Computed values

francium gallium telluride FrGaTe2 (P63/mmc, hexagonal); DFT-HSE06; computed E_g: 0.45 eV
zirconium vanadium germanide ZrVGe (P4/nmm, tetragonal); HSE12s; computed E_g: 0.00 eV
RuCo2Ga3 (P4/mmm); DFT-HSE06; computed E_g: 0.00 eV
Ti3Cu4 (I4/mmm), +2% biaxial strain in the (001) plane; DFT-PBEsol; computed E_g: 0.00 eV
B1 In1 Sb2 (P-4m2, tetragonal), uniaxial strain ∥ [001]: -0.8%; DFT-PBEsol; computed E_g: 0.00 eV
rubidium lead zinc fluoride Rb2PbZnF6 (Fm-3m, cubic), at p = 2.5 GPa; DD-PBE0; computed E_g: 7.41 eV
lanthanum iron cobalt phosphide LaFeCoP2 (I-4m2, tetragonal); PBEsol+DMFT; computed E_g: 0.00 eV
barium calcium mercury antimonide BaCaHgSb2 (Cmc21, orthorhombic); DFT-HSE06; computed E_g: 0.66 eV